Simulation summary

## the reaction Al(CH3)ClI* → Al(CH3)Cl* + I* on Al/Sc-terminated Al3Sc(111)
rev-vdW-DF2 results
Al–I distance in the transition state, breaking bond: 3.42 Å
ν‡ (magnitude of the imaginary frequency, fixed slab): 72 cm⁻¹
transition-state net Bader charge of the adsorbate: -1.05 e
ΔZPE‡ (forward): -0.01 eV